Calculated properties

When an unsupported 9-cation-layer slab model of the rutile (P42/mnm) TiO2 (001) surface (pristine surface) is calculated with r²SCAN+rVV10 (remark: not checked against measurements), the surface energy (mean of both faces) is 1.8 J/m² and the absolute electrostatic potential energy difference between the vacuum regions on either side of the slab is 0.00 eV.

We ran LDA on r²SCAN+rVV10 geometries on an unsupported (111) nanosheet comprising 5 cationic layers of orthorhombic Pca21-HfO2 (polarization along c, per 45 Å² cell: 1 H2O on each side, 1 H⁺ removed from the positive side and added to the negative side) (remark: not checked against measurements) and found that its surface energy (mean of both faces, relative to the crystal and free H2O at 0 K) is 0.8 J/m², its relative energy (references: bulk monoclinic P21/c and free H2O, 0 K) is 286.9 meV per cation, its energy of the parent bulk crystal relative to the bulk monoclinic (P21/c) phase is 48.6 meV per cation and its reaction energy per cell of the bare film taking up H2O (negative when exothermic) is -4.591 eV.